First-principles data

α-cristobalite SiO2(101) with a single-silanol density of 4.9 nm⁻², band of the torsion of OH bonded to Si (mixed with the bend of OH bonded to Hf; the higher in wavenumber of 2 such; one mode per cell) at the reacting site before the step O-Hf(C5H5)(OH)2* + H2O → O-Hf(OH)3* + CpH (earlier: HfCp(NMe2)3 binds at O-H and loses NMe2 as HNMe2, then H2O replaces the grafted group's NMe2 with OH, releasing HNMe2 (twice)), cell covering 1.6 square nanometres by PBEsol (remark: not checked against measurements) => infrared intensity (per cell, field normal to the surface) 22 km/mol
pristine Ru(0001) slab, band of the C-O stretch of CO bonded to Ni (one mode per cell) at the reacting site after the step Ni(CO)4 → Ni(CO)3* + CO*, cell covering 1.0 square nanometres by PBEsol (remark: not checked against measurements; the product may have lower forms) => infrared intensity (per cell, field normal to the surface) 350 km/mol
pristine Rh(111) slab, band of the umbrella of CH3 bonded to two Rh (mixed with the antisymmetric deformation of CH3 bonded to two Rh; one mode per cell) at the reacting site after the step AlMe3 → AlMe2* + Me*, cell covering 1.0 square nanometres by rev-vdW-DF2 (remark: not checked against measurements; the product may have lower forms) => infrared intensity (per cell, field normal to the surface) 1.0 km/mol
clean Si(001)-(2×1) surface, band of the rock of GeH2 bonded to Ge (mixed with the wag of H bonded to Ge and Si; rock of GeH2 bonded to two Ge; one mode per cell) at the reacting site after the step Ge2H6(g) → Ge2H5* + H* (at the two atoms of one dimer (bare Si and bare Ge)), cell covering 2.4 square nanometres by rev-vdW-DF2 (remark: not checked against measurements; the product may have lower forms) => infrared intensity (per cell, field normal to the surface) 0.1 km/mol
(0001)-oriented β-Si3N4 with 6.0 NH2 and 6.0 NH surface species per nm², band of the rock of NH2 bonded to Si (mixed with the motion of the slab's own bonds; 7 modes per cell) at the reacting site before the step N-H* + MoCl5 → N-MoCl4* + HCl, cell covering 1.5 square nanometres by PBEsol (remark: not checked against measurements) => infrared intensity (per cell, field normal to the surface) 6.3 km/mol
Mo(110), with half a layer of O in threefold hollows (2×1), band of the C-H stretch of CH3 bonded to N (the higher in wavenumber of 2 such; one mode per cell) at the reacting site after the step SiMe3(NMe2) → SiMe3* + NMe2*, 1.1 nm² cell by r2SCAN+rVV10 (remark: not checked against measurements; the product may have lower forms) => infrared intensity (per cell, field normal to the surface) 12 km/mol